DFT results

[ωB97M-V//ωB97X-D3(BJ)] gas-phase dissociative ionization e⁻ + GeMe3(OCH2CF3) → GeMe3⁺ + OCH2CF3 + 2 e⁻ (remark: not checked against measurements): thermochemical threshold E_th(0 K) = 10.40 eV
[ωB97M-V/SMD//B3LYP-D4] intermediate in the aqueous oxidation of the Ge-H bond of Ge(SiH3)2F-H (a cluster model of SiGe) by H2O2, 3 further explicit waters, etchant at 1 mol/L, multistep oxidation; at this point: adduct: Wiberg bond order (WBO) of the germanium–hydrogen bond to the leaving group = 0.92, intrinsic atomic orbital partial charge on the central germanium atom = 0.50 e, IAO-derived partial atomic charge on the H being displaced = -0.09 e, new-bond Ge–O Wiberg index = 0.46
[r2SCAN+rVV10] one Li atom on free-standing monolayer 1H-WS2 with a vacancy of one W and three of its S neighbours (cut from the upper face), where it lands from below (remark: this method missed its lab check): out-of-plane position relative to the sheet centre plane = -2.31 Å
[ωB97M-V//ωB97X-D3(BJ)] gas-phase dissociative ionization e⁻ + SnH3(OiPr) → SnH2(OiPr) + H⁺ + 2 e⁻ (remark: not checked against measurements): thermochemical threshold E_th(0 K) = 16.57 eV
[harmonic transition-state theory on RPBE//rev-vdW-DF2] reaction Ni(CH2CHCH2)(Cp)* → Ni(cyclo[CCHCHCHCH])(CH2CHCH2)* + H* on Al/Ni-terminated NiAl(110) precovered with 12.8 Al per nm², in-plane cell area 0.94 nm² (remark: the surface itself rearranges; an adsorbed state may be short-lived): common logarithm of the rate constant of the back reaction in s⁻¹ per site, at 300 °C and unit coverages = -1.4
[PBE0-D3(BJ)] gas-phase reaction NiHF → Ni + HF: imaginary frequency of the transition state (absolute value) = 1174 1/cm, breaking Ni-H bond length in the transition state = 1.512 Å, breaking Ni-F bond length in the transition state = 1.902 Å, forming F-H bond length in the transition state = 1.379 Å
[DFT (r2SCAN)] SiO2 on Si0.5Ge0.5(001) pseudomorphic to Si, Si dangling bond (backed by two Si and one Ge, a centre of the Pb family) near the interface, 0.9 Å into the Si0.5Ge0.5 from interface 1, total charge +1, reaction: Si-H + H on an anion → bare Si + H2 (remark: one path at one site in one model; a lower spin state wasn't relaxed; the same calculation in HSE06 missed its lab check): E(TS) − E(neutral DB) − E(H2, gas) − E(hole at Si0.5Ge0.5 VBM) = 0.89 eV, E_FS relative to isolated DB⁰ + H2(g) + h⁺ at the Si0.5Ge0.5 VBM = 0.48 eV
[harmonic transition-state theory on optB88-vdW//rev-vdW-DF2] reaction Al(N(CH3)2)(iPr-amd)* → Al(N(CH3)2)* + iPr-amd* on Al-terminated θ-CuAl2(001), iPr-amd: N,N'-diisopropylacetamidinate (remark: the same calculation in rev-vdW-DF2 missed its lab check on barriers; the surface itself rearranges; only an estimate, as no saddle converged): log10(k_f/s⁻¹) at 200 °C = -0.4, log10(k_f/s⁻¹) at 300 °C = 1.7, log10(k_f/s⁻¹) at 400 °C = 3.2, common logarithm of the rate constant of the back reaction in s⁻¹ per site, at 300 °C and unit coverages = 4.0
[r2SCAN-D4//ωB97X-D3(BJ)] the gas-phase dissociative electron attachment e⁻ + SiF3(Me-amd) → SiF2(Me-amd) + F⁻, Me-amd: N,N'-dimethylacetamidinato (remark: not checked against measurements): thermochemical threshold E_th(0 K) = 3.46 eV
[PBEsol ΔSCF on r2SCAN+rVV10 geometries] Si-terminated bare CoSi2(111) surface (outermost trilayer Si-Co-Si), Cl atom (bonded to Si and Co of the surface) of reacted GeCl4 (split into Cl3Ge (on Co and Si) and Cl (on Co and Si)), at a coverage of 0.91/nm² (remark: not checked against measurements; other products may be lower): ΔBE(Cl 2p3/2) vs. Cl bonded to Ge in GeCl4(g) (adsorbate-free surface work function Φ added) = -2.41 eV
[RPBE ΔSCF on r2SCAN+rVV10 geometries] pristine Ir(111), surface Ir atom (bonded to 9 Ir, and to Cl and Mo of the adsorbate; 0.1 Å above the adsorbate-free surface's top heavy atom) beside intact adsorbed MoO2Cl2, at a coverage of 0.98/nm² (remark: its lab check passed, but had no case like this; partly dissociated, with a bond stretched by over 18%; at best metastable, as a reacted form is lower): Ir 4f7/2 BE (vs. E_F, one-point calibration to experiment) = 60.53 eV, Ir 4f7/2 relative binding energy (substrate line set to zero) = -0.28 eV
[r2SCAN+rVV10//rev-vdW-DF2] Si3H8 adsorbed on Ni/Si-terminated NiSi(010) (axes b < a < c) (remark: the same calculation in rev-vdW-DF2 missed its lab check on binding energies; an adsorbate has partly split; some starts fell apart, so it may be short-lived): ΔG of adsorption at 200 °C and a pressure of 10 Pa, harmonic adsorbate model = -0.48 eV, ΔG of adsorption at 300 °C and a pressure of 10 Pa, harmonic adsorbate model = -0.19 eV, ΔG of adsorption at 400 °C and a pressure of 10 Pa, harmonic adsorbate model = 0.10 eV